r2SCAN+D3(BJ)+SOC run on C1 F3 I3 Si1 (space group #12), at 1.5 GPa finished: computed band gap = 2.9 eV
r2SCAN run on Ag5 Sn1 (space group #155) finished: formation energy = 0.0 eV per atom